Simulation summary

Task: estimate the r2SCAN result for CaRuF6 (P312).
Answer: 4d orbital population per Ru atom (occupied states) 5.5, VBM-referenced center of mass of the occupied Ru 4d partial DOS -4.08 eV, 2p orbital population per F atom (occupied states) 5.6 and VBM-referenced center of mass of the occupied F 2p partial DOS -4.80 eV

Task: estimate the r2SCAN+rVV10 result for C6H4Ag2N4 (P21/c).
Answer: 4d orbital population per Ag atom (occupied states) 9.7, VBM-referenced center of mass of the occupied Ag 4d partial DOS -3.30 eV, 2p orbital population per C atom (occupied states) 2.8, VBM-referenced center of mass of the occupied C 2p partial DOS -5.36 eV, 2p orbital population per N atom (occupied states) 3.4 and VBM-referenced center of mass of the occupied N 2p partial DOS -5.02 eV

Q: What does r2SCAN give for La2ThTaO6Cl3 (Pm)?
A: The 3p orbital population per Cl atom (occupied states) is 5.4 and the VBM-referenced center of mass of the occupied Cl 3p partial DOS is -1.69 eV.

Task: estimate the r2SCAN+rVV10 result for Ag2PbThBr8 (P-1).
Answer: 5f orbital population per Th atom (occupied states) 0.6, VBM-referenced center of mass of the occupied Th 5f partial DOS -1.93 eV, 4p orbital population per Br atom (occupied states) 5.3 and VBM-referenced center of mass of the occupied Br 4p partial DOS -2.40 eV